DFT results

r2SCAN+D3(BJ)-ATM+SOC gives MgHfCu2Ga2 (P-3m1) a density of states within about 0.2 eV of the Fermi energy of 0.253 states/eV per atom.
BLYP predicts that ZnLaPt (P4/nmm, #129) has a density of states within about 0.2 eV of the Fermi energy of 0.647 states/eV per atom.
PBEsol+SOC gives beta-Sn (I41/amd) (-1.2% biaxial strain in the (100) plane) a density of states within about 0.2 eV of the Fermi energy of 0.477 states/eV per atom and a mean Fermi velocity ⟨v_F⟩ of 12.45 10⁵ m/s.
r2SCAN+SOC gives Hf3O (R-3c) a density of states within about 0.2 eV of the Fermi energy of 0.284 states/eV per atom.
HSE06+D3(BJ) gives Hf2TaSe3Te3 (P3m1, #156) ((0001) in-plane biaxial strain of -1.5%) a density of states within about 0.2 eV of the Fermi energy of 0.345 states/eV per atom, a strain-induced change in total energy of 4.665 meV per atom and an average in-plane normal stress (+ tensile, − compressive) of -2.119 GPa.
HSE06 predicts that Y3OsZn2 (P4/mmm, #123) has a density of states within about 0.2 eV of the Fermi energy of 0.613 states/eV per atom, a polycrystalline shear modulus in the Voigt-Reuss-Hill approximation of 45.19 GPa, a Young's modulus E in the Hill approximation of 113.4 GPa, a second-order elastic constant C11 of 150.1 GPa, a second-order elastic constant C12 of 45.84 GPa and a second-order elastic constant C13 of 54.25 GPa.
rSCAN gives L12 VIr3 a density of states within about 0.2 eV of the Fermi energy of 0.475 states/eV per atom and a mean Fermi velocity ⟨v_F⟩ of 5.212 10⁵ m/s.
GAM gives ZrCo3B (Pm-3m, #221) a density of states within about 0.2 eV of the Fermi energy of 0.307 states/eV per atom, a polycrystalline shear modulus in the Voigt-Reuss-Hill approximation of 127.2 GPa, a Young's modulus E in the Hill approximation of 319.1 GPa, a second-order elastic constant C11 of 465.4 GPa, a second-order elastic constant C12 of 91.30 GPa and a second-order elastic constant C44 of 97.87 GPa.
HSE06 gives BaCaAlAu2 (I-4m2, #119) a density of states within about 0.2 eV of the Fermi energy of 0.501 states/eV per atom.
rVV10 gives ordered ZrS0.5SeTe0.5 (Pm, #6) (under uniaxial strain of +2.4% in the [001] direction, other dimensions fixed) a density of states within about 0.2 eV of the Fermi energy of 0.115 states/eV per atom, a strain-induced change in total energy of 4.556 meV per atom and a uniaxial stress σ (positive in tension) of 2.202 GPa.
r²SCAN predicts that TaVIr2 (I-4m2, #119) (fixed TaCoIr2 cell) has a density of states within about 0.2 eV of the Fermi energy of 0.785 states/eV per atom and a mean Fermi velocity ⟨v_F⟩ of 3.567 10⁵ m/s.
HSEsol gives W2Cr3Mo (Amm2) a density of states within about 0.2 eV of the Fermi energy of 0.427 states/eV per atom.
r2SCAN+SOC predicts that Nb2W3Mo4 (P-3m1, #164) has a density of states within about 0.2 eV of the Fermi energy of 0.428 states/eV per atom.
HSE12s gives MoIr5 (Cmmm, #65) (at 16 GPa) a density of states within about 0.2 eV of the Fermi energy of 0.472 states/eV per atom.
r²SCAN predicts that Sc2AgIn (Fm-3m, #225) has a density of states within about 0.2 eV of the Fermi energy of 0.740 states/eV per atom and a mean Fermi velocity ⟨v_F⟩ of 2.851 10⁵ m/s.
r²SCAN predicts that Fe2Pd3Cu (P4/mmm) has a density of states within about 0.2 eV of the Fermi energy of 0.639 states/eV per atom, an electron spin polarization in an energy window around E_F of -60.91 % and a largest local magnetic moment (spin contribution) of 3.320 μB.
AM05 gives FePtNi (I4mm, #107) ((110) in-plane biaxial strain of +2.4%) a density of states within about 0.2 eV of the Fermi energy of 0.828 states/eV per atom, a mean Fermi velocity ⟨v_F⟩ of 3.936 10⁵ m/s, an electron spin polarization in an energy window around E_F of -50.72 % and a largest local magnetic moment (spin contribution) of 2.885 μB.
r2SCAN+D3(BJ) predicts that black phosphorus (P) has a density of states within about 0.2 eV of the Fermi energy of 0.014 states/eV per atom.
HSE06 gives CdSnAsSb (R3m) a density of states within about 0.2 eV of the Fermi energy of 0.016 states/eV per atom, a polycrystalline shear modulus in the Voigt-Reuss-Hill approximation of 20.68 GPa, a Young's modulus E in the Hill approximation of 53.61 GPa, a second-order elastic constant C11 of 86.54 GPa, a second-order elastic constant C12 of 36.23 GPa and a second-order elastic constant C13 of 20.04 GPa.
HSE06 predicts that CaAu2AgZn2 (P-3m1) (-3% biaxial strain in the (0001) plane) has a density of states within about 0.2 eV of the Fermi energy of 0.351 states/eV per atom, a strain-induced change in total energy of 18.98 meV per atom and an average in-plane normal stress (+ tensile, − compressive) of -4.065 GPa.
r2SCAN+D3(BJ) gives CdSn3O4 (Amm2, #38) ((001) in-plane biaxial strain of -1%) a density of states within about 0.2 eV of the Fermi energy of 0.038 states/eV per atom, a strain-induced change in total energy of 1.839 meV per atom and an average in-plane normal stress (+ tensile, − compressive) of -1.795 GPa.
PBEsol predicts that ordered YNiGe0.5Si0.5 (P-6m2, #187) has a density of states within about 0.2 eV of the Fermi energy of 0.859 states/eV per atom, a polycrystalline shear modulus in the Voigt-Reuss-Hill approximation of 44.57 GPa, a Young's modulus E in the Hill approximation of 116.8 GPa, a second-order elastic constant C11 of 211.5 GPa, a second-order elastic constant C12 of 95.50 GPa and a second-order elastic constant C13 of 92.31 GPa.
HSEsol gives AuLi2Zn (F-43m, #216) a density of states within about 0.2 eV of the Fermi energy of 0.284 states/eV per atom and a mean Fermi velocity ⟨v_F⟩ of 10.78 10⁵ m/s.
AM05 predicts that YAsTe (P4/nmm, #129) (at 1.5 GPa) has a density of states within about 0.2 eV of the Fermi energy of 0.339 states/eV per atom.
HSE06 gives TiRuNiAl (F-43m, #216) (fixed TiFeNiAl cell) a density of states within about 0.2 eV of the Fermi energy of 0.202 states/eV per atom, an electron spin polarization in an energy window around E_F of 99.84 % and a largest local magnetic moment (spin contribution) of 0.738 μB.
PBEsol predicts that Pt2AgZn (P4/mmm, #123) (at 6 GPa) has a density of states within about 0.2 eV of the Fermi energy of 0.320 states/eV per atom.
HSE06 predicts that Al4NPBi2 (Pm, #6) has a density of states within about 0.2 eV of the Fermi energy of 0.160 states/eV per atom.
rMS-RPBEl gives trigonal dititanium carbide (R-3m, #166) a density of states within about 0.2 eV of the Fermi energy of 0.662 states/eV per atom and a mean Fermi velocity ⟨v_F⟩ of 2.953 10⁵ m/s.
MS-PBEl gives MgSn2 (C2/m, #12) a density of states within about 0.2 eV of the Fermi energy of 0.515 states/eV per atom and a mean Fermi velocity ⟨v_F⟩ of 10.79 10⁵ m/s.
HSE12s gives PdNi3Si4 (Amm2, #38) ((100) in-plane biaxial strain of +1%) a density of states within about 0.2 eV of the Fermi energy of 0.194 states/eV per atom.
r²SCAN gives Mo2RhNi (P4/mmm, #123) a density of states within about 0.2 eV of the Fermi energy of 0.796 states/eV per atom, a mean Fermi velocity ⟨v_F⟩ of 3.669 10⁵ m/s, a polycrystalline shear modulus in the Voigt-Reuss-Hill approximation of 120.5 GPa, a Young's modulus E in the Hill approximation of 315.1 GPa, a second-order elastic constant C11 of 355.0 GPa and a second-order elastic constant C12 of 253.0 GPa.
LDA gives TiIrRhPt (Pmmm, #47) (under uniaxial strain of +3% in the [100] direction, other dimensions fixed) a density of states within about 0.2 eV of the Fermi energy of 0.562 states/eV per atom and a mean Fermi velocity ⟨v_F⟩ of 4.849 10⁵ m/s.